Simulation summary

amorphous phase of Zr$_{2}$Al$_{2}$O$_{7}$, reaction Al-O + H2 → Al-H + H-O of one molecule with one Al-O bond, representative Al–O bond of 1.83 Å, attacked Al 5-coordinated by O, leaving O bonded to 2 Al and 1 Zr at 105° and 152° to the bond, reactant complex with the molecule alongside / r2SCAN+rVV10 (remark: a learned potential made the glass) / interatomic distance from the attacked Al center to the leaving-group O: 1.85 Å / r(Al_attacked–H_mol) for the molecule's attacking atom: 2.44 Å / distance between the attacking H of the molecule and the transferred H: 0.74 Å / distance of the transferred hydrogen atom from the leaving oxygen atom: 2.45 Å
amorphous phase of Al$_{2}$SiO$_{5}$, reaction Al-O + H2 → Al-H + H-O of one molecule with one Al-O bond, product structure, from one representative bond of length 1.74 Å between the attacked Al (bound to 4 O) and the departing O (bound to 3 Al, at 100° and 129° to the bond) / r2SCAN+rVV10 (remark: a learned potential made the glass; other bonds change too; the attacked bond doesn't fully break) / interatomic distance from the attacked Al center to the leaving-group O: 1.98 Å / r(Al_attacked–H_mol) for the molecule's attacking atom: 1.61 Å / distance between the attacking H of the molecule and the transferred H: 3.15 Å / distance of the transferred hydrogen atom from the leaving oxygen atom: 0.98 Å